Crystal, Case, Functional, Remark, Result
alpha-cristobalite SiO₂ (101) surface carrying 4.9 × 10¹⁴ single silanols/cm², "band of the C-H stretch of CH2 bonded to C and N (the higher in wavenumber of 2 such; one mode per cell) at the reacting site after the step O-H* + SiMe3(NEt2) → O-SiMe2(NEt2)* + CH4, 1.6 nm² cell", r2SCAN+rVV10, such values missed their lab check in r2SCAN+rVV10; the product may have lower forms, vibrational frequency in the harmonic approximation 3067 cm^-1; anharmonic wavenumber estimated from a Morse potential 2933 cm^-1; harmonic frequency with H replaced by D 2269 cm^-1
β-Si₃N₄(0001) with NH₂ and NH coverages of 6.0 and 6.0 nm⁻², "band of the Si-N stretch of NH2 bonded to Si (the higher in wavenumber of 2 such; 2 modes per cell) at the reacting site after the step N-H* + Hf(NEtMe)4 → N-Hf(NEtMe)3* + HNEtMe, 1.5 nm² cell", rev-vdW-DF2, such values missed their lab check in r2SCAN+rVV10; the product may have lower forms, harmonic vibrational frequency (intensity-weighted average) 835 cm^-1
otherwise H-covered Si(110), "band of the Si-H stretch of SiH bonded to three Si (one mode per cell) at the reacting site before the step Cl* + H* → HCl(g) (at two top atoms that face each other across a trough (Ge-Cl and Ge-H)), 1.3 nm² cell", rev-vdW-DF2, -, vibrational frequency in the harmonic approximation 2105 cm^-1